| Formula | Space group | Theory | Result |
|---|---|---|---|
| tetragonal Li2VSiO5 | P4/nmm | HSE06, on the structure from r²SCAN+U | optical dielectric constant 3.19 |
| SnWO4 | Pnna | r2SCAN meta-GGA | optical dielectric constant 6.39; minimum optical vibrational frequency -11 cm^-1; maximum zone-center phonon frequency with LO-TO splitting 974 cm^-1 |
| Ruddlesden-Popper Ba2ZrO4 | I4/mmm | r²SCAN0 | optical dielectric constant 3.77; lowest optical phonon frequency at Γ 86 cm^-1; maximum zone-center phonon frequency with LO-TO splitting 663 cm^-1 |
| orthorhombic BaSbO2Cl | Cmcm | r²SCANh | optical dielectric constant 3.65; lowest optical phonon frequency at Γ 86 cm^-1; maximum zone-center phonon frequency with LO-TO splitting 637 cm^-1 |